Computed values

| Crystal | Space group | System | Method | Remark | Result |
|---|---|---|---|---|---|
| HfSiO4 | I41/amd | Ni on Hf's site, charge 0, spin 1, about C1 symmetry, nucleus: Ni with 6 O at 2.02 to 2.21 Å, part of the defect and with the most spin | PBEsol on HSE06 geometries | - | local spin population from Voronoi analysis 1.625 electrons |
| bixbyite In2O3 | Ia-3 | Mg on In's site next to interstitial F, charge -1, spin 1/2, on the In site with 6 O at a mean 2.18 Å, about C1 symmetry, nucleus: F with 2 In at 2.13 to 2.16 Å and 1 O at 2.33 Å, part of the defect, 2.33 Å from the atom with the most spin | HSE06 | a lower, rearranged state exists | local spin population from Voronoi analysis 0.048 electrons; integrated s spin density inside the atomic PAW sphere 0.001 electrons; l = 1 component of the spin population in the atom's PAW sphere 0.046 electrons |
| Si | - | arsenic–selenium complex (As_Si–Se_Si), charge 0, spin 1/2, about C3v symmetry, nucleus: Si with 3 Si at 2.33 to 2.34 Å and 1 Se at 2.41 Å, with the most spin, mean of 3 alike | r2SCAN on HSE06 geometries | probably depends on the cell's size | local spin population from Voronoi analysis 0.108 electrons |
| ZrSiO₄ | I4₁/amd, no. 141 | vacancy–hydrogen complex (V_O–Hᵢ), charge 0, spin 1/2, about Cs symmetry, nucleus: Zr with 7 O at 2.09 to 2.30 Å and 1 H at 2.36 Å, 3.76 Å from the atom with the most spin | DD-PBE0 on HSE06 geometries | this charge is never the stable one | local spin population from Voronoi analysis 0.135 electrons |